Calculated properties

| compound | system | theory | remark | result |
|---|---|---|---|---|
| H diffusion along the coincidence interface of Ru(0001) with Al-terminated α-Al2O3(0001) | commensurate 3:1 interface supercell, rotated 30°, Al2O3 strained -1.6%/-1.6% | RPBE | the same calculation in r2SCAN missed its lab check; an idealized interface; the cell's two interfaces act on each other across the thin layer | energy of substitutional H relative to the lowest-energy H configuration there 0.92 eV |
| H diffusion along the (21-31) twin boundary in hcp Ru | - | DFT-PBEsol | the same calculation in r2SCAN missed its lab check | energy of substitutional H relative to the lowest-energy H configuration there 1.43 eV; ΔE(H_i) relative to the most stable H state there 0.00 eV |
| diffusion of hydrogen in bulk aluminum | - | DFT-PBEsol | the same calculation in r2SCAN missed its lab check | energy of substitutional H relative to the lowest-energy H configuration there 0.42 eV; ΔE(H_i) relative to the most stable H state there 0.00 eV |
| H diffusion along the Σ3 (112)[1-10] symmetric tilt grain boundary in fcc Cu | - | DFT-r2SCAN | this method missed its lab check | energy of substitutional H relative to the lowest-energy H configuration there 0.59 eV; ΔE(H_i) relative to the most stable H state there 0.00 eV |
| H diffusion along the Rh(111)/Ta-terminated WC-type TaN(0001) coincidence interface | commensurate 16:13 interface supercell, rotated 13.9°, TaN strained 1.5%/1.5% | RPBE | the same calculation in r2SCAN missed its lab check; an idealized interface | energy of substitutional H relative to the lowest-energy H configuration there 1.34 eV; ΔE(H_i) relative to the most stable H state there 0.00 eV |